Calculated properties

tetragonal NbZr4C5 in I4/mmm, No. 139 by r2SCAN meta-GGA => mean on-site interatomic force constant (IFC) for Zr 283 N/m, mean on-site interatomic force constant (IFC) for Nb 178 N/m, mean on-site interatomic force constant (IFC) for C 205 N/m